Crystal  Case  Theory  Lowest Wiberg bond index (WBI) among the Ce–carboxyl O bonds  Highest Ce–O(carboxyl) Wiberg bond order  Ce–ligand alcohol OH Wiberg bond index  min. Ce–O(aqua) Wiberg bond order (WBO)  Highest WBI among the Ce–H2O bonds
[Ce(C₆H₆O₇)(H₂O)₆]⁺ cation in water  capped square antiprismatic, doublet, ligand bound by 1 alcohol OH and 2 carboxyl O, protonated at carboxyl O and coordinated alcohol O; ligand, in any protonation state: citrate  ωB97M-V/SMD//B3LYP-D4 with no outer waters  0.43  0.46  0.26  0.25  0.28